1. KAg2PS4 (space group I-42m): r2SCAN meta-GGA (remark: signs depend on the cell's orientation) d14 coefficient for second-harmonic generation -15.6 pm/V
2. Rh3InPbS2 (space group R-3m): HSE06 + spin-orbit coupling intrinsic σ/τ along the a axis at room temperature 81 ×10¹⁸ per Ω m s, intrinsic σ/τ along the a axis at 600 K 84 ×10¹⁸ per Ω m s, intrinsic σ/τ along the a axis at 900 K 88 ×10¹⁸ per Ω m s, intrinsic c-axis conductivity normalised by the relaxation time τ at room temperature 35 ×10¹⁸ per Ω m s, intrinsic c-axis conductivity normalised by the relaxation time τ at 600 K 36 ×10¹⁸ per Ω m s, intrinsic c-axis conductivity normalised by the relaxation time τ at 900 K 40 ×10¹⁸ per Ω m s